Calculated properties

Ba₂ScInO₅ (Ima2) was studied in NEVPT2, where its energy of Cr³⁺'s ⁴T2 band equals 1.67 eV and its energy of Cr³⁺'s ⁴T1(F) band equals 2.69 eV.

In2BP3O12 (P63/m) was studied in NEVPT2, where its energy of Cr³⁺'s ⁴T2 band equals 1.79 eV and its energy of Cr³⁺'s ⁴T1(F) band equals 2.75 eV.

Within NEVPT2, Al2V2Re2O15 (R-3m) (ion: Cr3+, site: Al) is found to have an energy of Cr³⁺'s ⁴T2 band of 1.93 eV and an energy of Cr³⁺'s ⁴T1(F) band of 2.92 eV.

Within NEVPT2, Ra2Sc2O5 (Ima2) is found to have an energy of Cr³⁺'s ⁴T2 band of 1.63 eV and an energy of Cr³⁺'s ⁴T1(F) band of 2.59 eV.